BiSn<sub>4</sub>TeSe<sub>2</sub> [P2/m, no. 10] by r2SCAN+rVV10 -> ω<sub>p</sub> 4.15 eV, rms band velocity at the Fermi level 6.61 ×10⁵ m/s, bulk resistivity × electron mean free path 20.5 ×10⁻¹⁶ Ω m², lowest plasma frequency ω<sub>p</sub> 3.97 eV, highest plasma frequency ω<sub>p</sub> in any direction 4.44 eV, resistivity × MFP along the best axis 18.2 ×10⁻¹⁶ Ω m²
Ta<sub>3</sub>Mn<sub>2</sub>Fe [P4/mmm, no. 123] by DFT (r2SCAN) -> unscreened plasma energy of the conduction electrons 3.99 eV, minimum unscreened ħω_p over polarizations 3.89 eV, lowest plasmon excitation energy 22.23 eV, solar absorptance α<sub>s</sub> (opaque) 44 %, luminous transmittance of a 10 nm thick film 12 %, width of the photon-energy range with hyperbolic dispersion 0.00 eV
TlCrPuO<sub>6</sub> [P-31c, no. 163] by r2SCAN shifted to the HSE06 gap -> RI (long-wavelength limit) 2.69, clamped-ion dielectric permittivity ε(∞) 7.26, refractive index n (λ = 589 nm) 3.13, Δn (long-wavelength limit) 0.495, Δn at 589 nm 0.518, direct-transition absorption onset at α = 1 × 10⁴ cm⁻¹ 1.81 eV
MgInNpBr<sub>6</sub> [P-31c, no. 163] by r2SCAN+U -> convex hull distance ΔE<sub>hull</sub> 49 meV/atom, density ρ 4.39 g/cm3